formula	space group	case	functional	electron effective mass [mₑ]
Ge4SSeTe2	-	2D slab, ε_biax = +3% in plane	GLLB-SC	0.26
Ge<sub>2</sub>O<sub>3</sub>H<sub>2</sub>	R-3, #148	under +2.25% shear between [11-20] and [1-100]	r²SCAN+D3(BJ)	0.88
CaCdAsI	Pmm2, #25	at the lattice parameters of CaMgAsI	TASK	0.27
SnMgO<sub>2</sub>	-	isolated sheet, -1% equibiaxial in-plane strain	GGA-PBE	0.81